Simulation summary

formula	case	theory	bond length from Y to F [Å]	shortest bond length from Y to water [Å]	longest bond length from Y to water [Å]
aqueous [YF2(H2O)6]⁺	dodecahedral, singlet	B3LYP-D4/C-PCM with no outer waters	2.126	2.455	2.508